the reaction RuCl2(CO)3* + AlH2* → RuCl(CO)3* + AlH2Cl* on Ru(0001) / optB88-vdW//rev-vdW-DF2 (remark: this method puts whole depositions too far uphill) / surface reaction energy ΔE, each adsorbate in its own cell -1.12 eV
bare (100) face of TiN, reaction [C6H6N]* + MoOF4 → F* + [C6H6N]MoOF3* at a full inhibitor layer of aniline (bound by aniline → C6H6N* + ½ H2; 4.5 per nm²), 1.78 nm² surface unit cell / r2SCAN+rVV10 (remark: not checked against measurements; other bonds change too) / overall energy change of reaction from isolated reactants to isolated products 0.25 eV
α-cristobalite SiO2(101) with single silanols (one OH per surface Si) at 4.9 per nm², reaction O-Hf(NEt2)3* → O-Hf(NHEt)(NEt2)2* + CH2=CH2 (alkene elimination; following O-H* + Hf(NEt2)4 → O-Hf(NEt2)3* + HNEt2; the grafted Hf is bonded to one O and one OH of the surface), surface cell area 1.63 nm² / HSE06-D3(BJ)//r2SCAN+rVV10 (remark: not checked against measurements) / reaction energy including product desorption 1.25 eV / ΔE_rxn (separated products, best site found) 0.87 eV / reaction energy with products still adsorbed 0.86 eV / ΔE_des of the gaseous product 0.40 eV
reaction of adsorbed Ir(CH2CHCH2) with adsorbed O to give adsorbed Ir and adsorbed CH2CH(CH2)O on the (111) surface of iridium / optB88-vdW//rev-vdW-DF2 (remark: this method puts whole depositions too far uphill) / surface reaction energy ΔE, each adsorbate in its own cell 0.94 eV
pristine Mo(110), reaction GaMe3 → GaMe2* + Me* (GaMe3 = trimethylgallium), 1.12 nm² surface unit cell / rev-vdW-DF2//r2SCAN+rVV10 (remark: not checked against measurements) / energy change of reaction from isolated reactants to adsorbed products -2.57 eV
the reaction CH2CC* → CH2* + C2* on Si-terminated C49-TiSi2(021) (axes a < c < b) / optB88-vdW//rev-vdW-DF2 (remark: not checked against measurements) / surface reaction energy ΔE, each adsorbate in its own cell 0.32 eV
OH-covered Cu2O(100) (5.6 bridging OH per nm²), a model for native Cu oxide, reaction O-H* + butanal → O-(butanal·H)*, 1.43 nm² surface unit cell / rev-vdW-DF2//r2SCAN+rVV10 (remark: not checked against measurements) / ΔEr for forming the adsorbed products from the non-interacting reactants, with the surface annealed -0.82 eV
reaction CH2C* → CH2* + C* on Ni/Si-terminated NiSi(010) (axes b < a < c) / rev-vdW-DF2 (remark: not checked against measurements) / surface reaction energy ΔE, each adsorbate in its own cell 0.29 eV
clean Si(001)-(2×1) under −3.0% biaxial strain, reaction S (adatom) + Si (top layer) → S (top layer) + Si (adatom) (an adatom's exchange into the top layer), surface cell area 2.22 nm² / r2SCAN+rVV10 (remark: not checked against measurements) / energy change of the reaction 0.76 eV / ΔEr to the product at the lowest-energy site found 0.44 eV
hydroxylated monoclinic ZrO2(-111), with 4.5 bridging OH per nm², reaction [C2H5O]* + Hf(NMe2)4 → NMe2* + [C2H5O]Hf(NMe2)3 (Hf(NMe2)4 = tetrakis(dimethylamido)hafnium) at a full inhibitor layer of ethanol (bound by EtOH + OH* → C2H5O* + H2O; 4.5 per nm²), less one molecule per cell,, 1.33 nm² cell / HSE06-D3(BJ)//r2SCAN+rVV10 (remark: not checked against measurements) / overall energy change of reaction from isolated reactants to isolated products 1.93 eV
pristine W(110), reaction HfCpCl3 → Hf(C5H5)Cl2* + Cl* (HfCpCl3 = trichloro(cyclopentadienyl)hafnium), 1.13 nm² surface unit cell / rev-vdW-DF2//r2SCAN+rVV10 (remark: not checked against measurements) / energy change of reaction from isolated reactants to adsorbed products -2.95 eV
a-Si3N4 with an areal density of 4.3 per nm² for NH2 and 4.3 per nm² for NH, reaction [C5H7O2]* + MoCl5 → Cl* + [C5H7O2]MoCl4 at a full inhibitor layer of acetylacetone (enol) (bound by Hacac + NH2* → C5H7O2* + NH3; 3.4 per nm²), 1.16 nm² surface unit cell / optB88-vdW//r2SCAN+rVV10 (remark: not checked against measurements; its edge-sharing tetrahedra may be unusually reactive; one patch of a glass that a learned potential made; the slab has a lower form) / energy change of reaction from isolated reactants to adsorbed products -0.26 eV / overall energy change of reaction from isolated reactants to isolated products -0.54 eV
a-Al2O3 slab with 7.2 surface OH per nm², reaction O-[C4H12NSi]* + Ru(EtCp)2 → O-Ru(EtCp)* + [C4H12NSi]EtCp (Ru(EtCp)2 = bis(ethylcyclopentadienyl)ruthenium) at a full inhibitor layer of bis(dimethylamino)dimethylsilane (bound by SiMe2(NMe2)2 + H* → SiC4H12N* + C2H7N; 1.8 per nm²), less one molecule per cell,, 1.11 nm² surface unit cell / rev-vdW-DF2//r2SCAN+rVV10 (remark: not checked against measurements; one patch of a glass that a learned potential made; the slab has a lower form) / energy change of reaction from isolated reactants to adsorbed products 3.04 eV / overall energy change of reaction from isolated reactants to isolated products 3.65 eV
the reaction hfac* → CF3C(O)CC(CF3)O* + H* on Cu(111), hfac: hexafluoroacetylacetonate / optB88-vdW//rev-vdW-DF2 (remark: not checked against measurements) / surface reaction energy ΔE, each adsorbate in its own cell 0.46 eV
CHCHC(ads) → CHC(ads) + CH(ads) on Rh(111) / optB88-vdW//rev-vdW-DF2 (remark: not checked against measurements) / surface reaction energy ΔE, each adsorbate in its own cell 0.00 eV
SiF3N(CH3)2(ads) → N(CH3)2(ads) + SiF3(ads) on hexagonal MoSi2(10-11) (Si termination) / RPBE//rev-vdW-DF2 (remark: not checked against measurements) / surface reaction energy ΔE, each adsorbate in its own cell -0.13 eV
Si0.5Ge0.5(100)-2×1 with one H saturating the dangling bond of each dimer atom, etch step (*Ge)(*Si)SiH2 + H(g) → (*Ge)SiH3 + *Si• (H• breaking the Si-Si back bond; once the site has reacted with 1 H2), at a site with one Si that starts bonded to H at 1.49, H at 1.49, Si at 2.35 and Ge at 2.39 Å, whose 2.35 Å bond breaks, 1.22 nm² cell / rev-vdW-DF2//r2SCAN+rVV10 (remark: not checked against measurements; one random arrangement of the alloy) / reaction energy ΔEr (product relative to isolated reactants) -1.20 eV